{"compound": "monoclinic CrNiB8", "space_group": "C2/m, #12", "method": "PET-OMat-S (machine-learned potential)", "energy of formation [eV/atom]": -0.04}
{"compound": "tetragonal MgNbOs2C4", "space_group": "P4mm, #99", "method": "PBE", "energy of formation [eV/atom]": 0.45}
{"compound": "tetragonal W7Nb", "space_group": "P-4m2, #115", "method": "r²SCAN+SOC", "remark": "doubtful: it includes the strain energy of another functional's geometry", "energy of formation [eV/atom]": 0.10}
{"compound": "orthorhombic KAgPdBr4", "space_group": "Pmmm, #47", "method": "r2SCAN", "remark": "doubtful: it includes the strain energy of another functional's geometry", "energy of formation [eV/atom]": -0.93}
{"compound": "rhombohedral In2TeSe", "space_group": "R3m, #160", "method": "vdW-DF-C09", "energy of formation [eV/atom]": -0.38}
{"compound": "zinc-blende SiGe", "space_group": "F-43m, #216", "method": "SCAN", "remark": "doubtful: it includes the strain energy of another functional's geometry", "energy of formation [eV/atom]": 0.03}
{"compound": "Sr2MnReSb4", "space_group": "I-4m2", "method": "PET-OMat-S (machine-learned potential)", "energy of formation [eV/atom]": -0.32}
{"compound": "Co2Ni3Si10", "space_group": "Immm", "method": "PBE", "energy of formation [eV/atom]": -0.43}